DFT results

According to r²SCAN, the body-centred cubic Mo(110) / O / body-centred cubic Mo(110) stack with O at 35.6 × 10¹⁴ cm⁻² (bottom-to-top order, close-packed directions parallel) (remark: an idealized interface; a lower structure may exist) has a net Bader charge of the O normalized to interface area of -39.0 e/nm².